DFT results

| Compound | Space group | Case | expt. | Functional | Remark | Result |
|---|---|---|---|---|---|---|
| AgZn3InS5 | P1 | Te substituting for S (site 5 of 10), 1 in 20 | - | HSE12s | - | calculated widest DOS gap near the Fermi level EF 2.427 eV; calculated energy of the lowest unoccupied state relative to the highest occupied state 2.427 eV |
| CaSiF6 | R-3 | neutral Ca monovacancy, supercell of 32 atoms | - | r²SCAN+D3(BJ)-ATM | - | calculated widest DOS gap near the Fermi level EF 8.627 eV; calculated energy of the lowest unoccupied state relative to the highest occupied state 0.000 eV |
| Li4SSe | P4/mmm | - | - | hybrid DFT (HSE06) | - | calculated widest DOS gap near the Fermi level EF 3.898 eV; calculated energy of the lowest unoccupied state relative to the highest occupied state 3.898 eV |
| Mn2Cr3FeO8 | R-3m | neutral Mn vacancy, 28-atom cell | - | HISS | doubtful | calculated widest DOS gap near the Fermi level EF 1.355 eV |
| CdZn3S2Se2 | Cm | - | - | hybrid DFT (HSE06) | - | calculated widest DOS gap near the Fermi level EF 2.351 eV; calculated energy of the lowest unoccupied state relative to the highest occupied state 2.351 eV |
| ScGaAl4N6 | P3m1 | neutral Al monovacancy (site 3 of 4), supercell of 36 atoms | - | PBE0 | doubtful | calculated widest DOS gap near the Fermi level EF 1.878 eV |
| W2S3Te | P2/m | - | - | LAK | - | calculated widest DOS gap near the Fermi level EF 0.831 eV; calculated energy of the lowest unoccupied state relative to the highest occupied state 0.831 eV |
| GeAs2Te4 | R-3m | substitutional Fe on the Ge site, with 14.3% iron | - | HISS | doubtful: the k-points may have missed a band edge, or a crossing of bands | calculated widest DOS gap near the Fermi level EF 1.062 eV; calculated energy of the lowest unoccupied state relative to the highest occupied state 1.062 eV |
| Cd2SiO4 | Fddd | - | - | B1WC | - | calculated widest DOS gap near the Fermi level EF 2.975 eV; calculated energy of the lowest unoccupied state relative to the highest occupied state 2.975 eV |
| chalcopyrite CuAlS2 | - | substitutional Ge on the Cu site, site fraction 1/10 | undoped CuAlS2 (chalcopyrite, I-42d): band gap = 3.5 eV | HISS | - | calculated widest DOS gap near the Fermi level EF 1.835 eV; calculated energy of the lowest unoccupied state relative to the highest occupied state 0.762 eV; net μ_spin per cell 1 Bohr magnetons; maximum atom-resolved spin moment 0.317 Bohr magnetons |
| Mg2CdZnO4 | Cm | neutral Cd-on-Zn antisite, supercell of 32 atoms | - | HISS | - | calculated widest DOS gap near the Fermi level EF 3.476 eV; calculated energy of the lowest unoccupied state relative to the highest occupied state 3.476 eV |
| MgCoCrS4 | Imma | neutral Cr-on-Co antisite, supercell of 28 atoms | - | DFT (r2SCAN) | - | calculated widest DOS gap near the Fermi level EF 1.014 eV; calculated energy of the lowest unoccupied state relative to the highest occupied state 1.014 eV |